compound, case, theory, remark, result
"aqueous conversion of [As(C4H3O6)(OH)3]⁻ (octahedral, singlet, ligand bound by 2 alcohol O and 1 carboxyl O, protonated at carboxyl O) to [As(C4H4O6)(OH)4]⁻ (octahedral, singlet, ligand bound by 2 alcohol O, protonated at carboxyl O ×2)", "balanced by liquid water; ligand, in any protonation state: L-tartrate", r2SCAN-D4/SMD//B3LYP-D4 with no outer waters, not checked against measurements, Gibbs energy change under standard-state conditions at 25 °C 10.2 kJ mol⁻¹
H⁺-consuming complexation of aqueous [Zr(OH)₄(H₂O)₂] by C₂F₃O₂⁻ yielding [Zr(C₂F₃O₂)(OH)₃(H₂O)₂] and H₂O, "ligand, in any protonation state: trifluoroacetate", PBE0-D3(BJ)/SMD//B3LYP-D4 with 12 explicit outer waters, "not checked against measurements, and ωB97M-V/SMD's mean absolute error on binding constants is 1.8 log units", log10(K_eq) at T = 25 °C 6.6
fluorine-passivated wurtzite ZnO(101̄0) with 11.9 fluorine atoms per nm², "reaction Zn* + F* + SiI4(g) → ZnI* + SiFI3(g) at a top Zn atom (originally bonded to 4 F and 1 O), 1.34 nm² supercell", ωB97M-V//r2SCAN+rVV10, "not checked against measurements; the surface is metastable, as it has a lower form", ΔE of ligand uptake -1.45 eV
Si-O bond breaking by liquid water in a cluster model of HSQ (SiH₂(OSiH₃)-OSiH₃), "model with 3 extra explicit waters, reacting associatively in pure water", r2SCAN-D4/SMD//B3LYP-D4, this method missed its lab check; the change with temperature is unreliable, log10 of the per-bond transition state theory rate in s⁻¹ at 80 °C in pure H2O 2.2; log10 of the per-bond transition state theory rate in s⁻¹ at 160 °C in pure H2O 2.6
La substitutional at the W site of freestanding single-layer 2H-WS₂, -, HSE06, such values missed their lab check, acceptor ionization energy (0/-) 1.08 eV; (0/-) thermodynamic transition level below the conduction band edge 1.28 eV; vacuum-referenced (0/-1) charge transition level -5.04 eV; (-/2-) thermodynamic transition level above the valence band edge 2.05 eV; (-/2-) thermodynamic transition level below the conduction band edge 0.31 eV; vacuum-referenced (-1/-2) charge transition level -4.06 eV
the reaction BO* → B* + O* on Si-terminated tetragonal MoSi2(112), -, rev-vdW-DF2, "a lower path, on which other bonds change too, may exist", "transition-state B–O bond length for the bond being broken 2.13 Å; ν_imag of the transition state (magnitude, slab frozen) 291 1/cm; net charge on the adsorbate at the saddle point (Bader partitioning) -2.66 e; ΔE_ZPE‡ for the forward reaction -0.06 eV"
protonolysis reaction RhCl(PF₃)₂(g) + N₂H₄(g) → Rh(NH₂NH)(PF₃)₂(g) + HCl(g), -, ωB97X-D3(BJ), -, Rh–Cl interatomic distance for the bond that reacts in the first reactant 2.26 Å; Mayer bond order of the reacting Rh-Cl bond in the first reactant 0.86; Rh partial charge in the first reactant (Hirshfeld scheme) 0.13 e; second reactant's reacting H–N bond length 1.02 Å; Mayer bond order (MBO) of the reactive H–N bond in the second reactant 0.99
the reaction SiIN(C(CH3)(NCH3))(CH3)* → Me-amd* + SiI* on Ni-terminated δ-Ni2Si(100) (axes b < a < c), "Me-amd: N,N'-dimethylacetamidinate", harmonic transition-state theory on RPBE//rev-vdW-DF2, a bond is so stretched that an adsorbate may be little more than its pieces, "log10 of the reverse rate constant in s⁻¹ at 300 °C, per site at unit coverages 8.7"
"PF₃/α-cristobalite SiO₂(101), single-silanol density 4.9 nm⁻²", "intact molecule, surface coverage 0.61 nm^-2", r2SCAN+rVV10, -, "O-H(surf)···F hydrogen bond length (shortest, H···F) 2.03 Å; maximum adsorption-induced P–F bond length change 0.024 Å"
H-passivated Ge(111), "reaction Si2H6(g) + H* → Si2H5* + H2(g) (exchange with a surface group; the molecule's Si atom gives one of its own H atoms to the leaving group, and takes the surface's) at a surface Ge atom, 1.25 nm² supercell", r2SCAN+rVV10, not checked against measurements, "activation barrier from the adsorbed state 2.13 eV; TS energy vs. separated reactants 1.93 eV; reverse barrier height with respect to the products in their adsorbed state 2.39 eV; E_a,overall incl. desorption (largest energy increase from any state to a later one) 2.13 eV"
the gas-phase dissociative electron attachment e⁻ + SiMe3(NHMe) → SiMe2(NHMe) + CH3⁻, -, r2SCAN-D4//ωB97X-D3(BJ), not checked against measurements, thermochemical onset at 0 K 3.67 eV
gaseous Mn(iPr-amd)⁺, "sextet, cation of: (N,N'-diisopropylacetamidinato)manganese", ωB97X-D3(BJ), -, vibrational zero-point energy 6.694 eV
CH₃F on the 0.25 ML hcp-O (2×2) precovered Ru(0001) surface, "intact molecule, surface coverage 0.99 nm^-2", RPBE, not checked against measurements, "adsorption energy, negative when adsorption is favourable -0.06 eV"
polar orthorhombic (Pca21) Hf0.5Zr0.5O2 with Ce on 12.5% of the cation sites, "(111) film at 0% biaxial strain, one quasi-random Hf14Zr14Ce4O64 cell", HSE06 on r2SCAN+rVV10 geometries, not checked against measurements, calculated band gap (counting any defect levels) 3.86 eV
"EtSH adsorbed on chlorinated monoclinic HfO2(-111), with 2.3 terminal Cl and 6.9 bridging Cl per nm²", "intact molecule, surface coverage 0.76 nm^-2", HSE06-D3//r2SCAN+rVV10, not checked against measurements, "adsorption energy, negative when adsorption is favourable -0.52 eV"
beta-Sr₂GeN₂, "crystal structure from r²SCAN, cell edges a, b, c in order of increasing length", r2SCAN + spin-orbit coupling, "its Fermi surface is small, so slight doping could change this greatly", average Fermi velocity 3.15 ×10⁵ m/s
amorphous indium gallium oxide with an atomic In:Ga ratio of 3:1, "O atom (bonded to 3 In and 1 Ga at 1.85 to 2.62 Å), no defects, quench #3", LAK on r2SCAN geometries, such values missed their lab check; a learned potential made the glass, C_Q (e²qQ/h) of ¹⁷O 4.53 MHz
gaseous MoCl2Br3⁻, "triplet, anion of: tribromodichloromolybdenum", ωB97X-D3(BJ), -, vibrational zero-point energy 0.142 eV; harmonic wavenumber of the lowest-frequency vibration 54 1/cm; ω_max (harmonic) 424 1/cm
layered hexagonal (held flat) GaN with Ge on 6.25% of the cation sites and compensating vacancies on 2.08% of the cation sites, "stress-free, one quasi-random Ga44Ge3N48 cell", r2SCAN+rVV10, -, cell volume per cation 22.13 Å^3; ratio of the c to the a lattice parameter 1.432
"fluorinated monoclinic ZrO2(-111), with 18.0 F per nm²", "etch step *ZrF4 + *O + HF(g) + HF(g) → *ZrF4-F + *O-H + HF(g) (HF splitting its H-F bond over ZrF4 and O, with a second HF as the proton's relay), at a site with one Zr that starts bonded to O at 1.97, O at 1.99, O at 2.24, F at 2.02, F at 2.07, F at 2.16 and F at 2.36 Å, 1.33 nm² cell", r2SCAN+rVV10, "not checked against measurements; the surface is metastable, as it has a lower form", "energy barrier from the adsorbed reactants to the transition state 1.17 eV; E_TS (relative to separated reactants) -0.17 eV; energy barrier for the back reaction from the adsorbed product complex 0.03 eV; effective activation energy E_a,eff (largest rise from any state to any subsequent state, desorption included) 1.69 eV"
the aqueous cleavage of the Si-C bond of Si(OH)3-CH3 (a cluster model of a low-k organosilicate) by H3PO4, "3 further explicit waters, etchant at 1 mol/L, dissociative path", LC-ωPBE-D3(BJ)/SMD//B3LYP-D4, this method missed its lab check; the change with temperature is unreliable, log10 of the Eyring rate constant per bond (s⁻¹) at 80 °C and 1 M etchant -14.1; log10 of the Eyring rate constant per bond (s⁻¹) at 160 °C and 1 M etchant -11.1
free pair of neutral bromine and thallium atoms, "lowest-lying state found, measured from the free-atom dissociation limit", scalar-relativistic r2SCAN, not checked against measurements, energy relative to the separated atoms at R = 0.8 Å 638.9 eV; energy relative to the separated atoms at R = 0.9 Å 393.3 eV; energy relative to the separated atoms at R = 1 Å 245.3 eV
scission of surface-bound Al(C₂H₅)₃I into surface-bound Al(C₂H₅)₂I and C₂H₅ on the Al/Sc termination of Al₃Sc(111), -, rev-vdW-DF2, "this method missed its lab check; no saddle, as the path falls straight to the products", E_a along the proposed path (from the adsorbed reactant) 0.42 eV
monoclinic Ga₂O₃, "copper-for-gallium substitution (Cu(Ga)), most stable configuration of each charge state", DD-r2SCAN, not checked against measurements, relaxation volume in charge state 0 -1.2 Å^3